DFT results

According to DFT (PBEsol), Sn at the Σ5 (310)[001] symmetric tilt grain boundary in fcc Rh (one solute atom per 0.91 nm²) (remark: the same calculation in r2SCAN missed its lab check) has a minimum segregation energy over all sites, relative to a substitutional site in bulk Rh (negative if bound) of -0.64 eV.